{"compound": "Si(001)-(2×1) surface terminated with hydrogen except at the reaction site", "system": "band of the symmetric Ge-H stretch of GeH3 bonded to Si (2 modes per cell) at the reacting site after the step Ge2H6(g) → GeH3* + GeH3* (at the two atoms of one dimer (bare Si and bare Si)), A_cell = 2.4 nm²", "method": "r2SCAN+rVV10", "remark": "not checked against measurements; this method's intensities are noisy on Si and Ge, and weak ones by twofold or more; the product may have lower forms", "out-of-plane IR intensity per cell [km/mol]": 60}
{"compound": "low-cristobalite SiO₂(101) (single-silanol coverage: 4.9 nm⁻²)", "system": "band of the bend of OH bonded to Si (mixed with the Si-O stretch of OH bonded to Si; the lower in wavenumber of 2 such; 3 modes per cell) at the reacting site before the step O-H* + Si(nPr)Cl3 → O-Si(nPr)Cl2* + HCl, A_cell = 1.6 nm²", "method": "PBEsol", "remark": "not checked against measurements; rough, from few k-points", "infrared intensity per cell, sum of the two in-plane polarizations [km/mol]": 250}
{"compound": "β-Si3N4(0001) with 6.0 NH2 and 6.0 NH per nm²", "system": "band of the rock of NH2 bonded to Hf and Si (mixed with the twist of NH2 bonded to Hf and Si; one mode per cell) at the reacting site after the step N-H* + Hf(OMe)4 → N-Hf(OMe)3* + MeOH, 1.5 nm² cell", "method": "rev-vdW-DF2", "remark": "not checked against measurements; the product may have lower forms; less sure, as it couples to atoms that were held", "out-of-plane IR intensity per cell [km/mol]": 0.0}